Compound & System & Theory & Remark & Spin splitting of the valence band edge (minority minus majority) [eV] & Spin splitting of the conduction band edge (minority minus majority) [eV] \\
\hline
MgZnO$_{2}$ (Pmc21) with 6.25% of the Mg sites occupied by Ce (1.3×10²¹ cm⁻³) & ordered alloy, periodic dopants in charge state q = 0, undoped lattice parameters from r2SCAN, w/o SOC & HSE06 on r²SCAN geometries & not checked against measurements; unreliable, as the coarse k-mesh may polarize the carriers falsely & -0.001 & 0.021 \\